amorphous InGaZnO4, O atom (bonded to 3 In and 1 Ga; 2.81 Å from the defect) at an O vacancy holding two H (charge 0; as two H on metals; the missing O was bonded to 2 In and 1 Zn; nearest metals In at 2.0 Å, In at 2.4 Å, Zn at 3.2 Å, Ga at 3.3 Å and Ga at 3.6 Å)
functional: HSE06 on r2SCAN geometries
remark: such values missed their lab check; a learned potential made the glass; the sign means little, as η is near 1
electric quadrupole coupling constant C_Q of the O-17 nucleus: 2.53 MHz